Calculated properties

* K3AuH4O4 (Imm2): SevenNet-l3i5 (machine-learned potential) lowest zone-centre optic mode frequency (negative when imaginary) -211.0 cm⁻¹
* RuNi₃Si₈ (No. 65): GFN1-xTB (tight binding) lowest zone-centre optic mode frequency (negative when imaginary) -97.66 cm⁻¹
* ZrSi₂CGe₂ (No. 156): PET-OMat-S (machine-learned potential) lowest zone-centre optic mode frequency (negative when imaginary) -27.48 cm⁻¹
* GeSi2 (P-3m1), -1.2% uniaxial strain along [1-100]: PET-MAD-S 1.6 (machine-learned potential) lowest zone-centre optic mode frequency (negative when imaginary) 76.48 cm⁻¹
* Ga₄Te₂SeS (No. 8): PET-OMAD-S (machine-learned potential) lowest zone-centre optic mode frequency (negative when imaginary) -46.37 cm⁻¹
* GaN, (0001)-plane biaxial strain: +1.2%: SevenNet-0 (machine-learned potential) lowest zone-centre optic mode frequency (negative when imaginary) 136.0 cm⁻¹
* wurtzite LiBr (No. 186): CHGNet 0.3.0 (machine-learned potential) lowest zone-centre optic mode frequency (negative when imaginary) 29.58 cm⁻¹
* EuSrVO₄ (No. 107): PET-OMat-S (machine-learned potential) lowest zone-centre optic mode frequency (negative when imaginary) 76.36 cm⁻¹
* Ti2Nb3WN6 (P3m1): SevenNet-l3i5 (machine-learned potential) lowest zone-centre optic mode frequency (negative when imaginary) 38.57 cm⁻¹
* SrSi2 (P4132), -4.5% biaxial strain in the (111) plane: optB88-vdW lowest zone-centre optic mode frequency (negative when imaginary) 45.77 cm⁻¹
* Li₃PS₄ (No. 121), under uniaxial strain of -1% in the [110] direction: GGA-PBEsol lowest zone-centre optic mode frequency (negative when imaginary) 89.98 cm⁻¹
* Al4PAs2Sb (Amm2): GFN1-xTB (tight binding) lowest zone-centre optic mode frequency (negative when imaginary) -42.70 cm⁻¹
* tetragonal BiOBr (No. 129), under uniaxial strain of +0.75% in the [100] direction: rev-vdW-DF2 lowest zone-centre optic mode frequency (negative when imaginary) 62.09 cm⁻¹
* Ba₂ZrRuO₆ (No. 123): MACE-MPA-0 (machine-learned potential) lowest zone-centre optic mode frequency (negative when imaginary) 82.55 cm⁻¹
* Fe₅Co₄Pd (No. 83): PET-OMat-S (machine-learned potential) lowest zone-centre optic mode frequency (negative when imaginary) 96.29 cm⁻¹
* HfTiO4 (P-4m2), on the lattice of HfZrO4: SevenNet-l3i5 (machine-learned potential) lowest zone-centre optic mode frequency (negative when imaginary) -159.9 cm⁻¹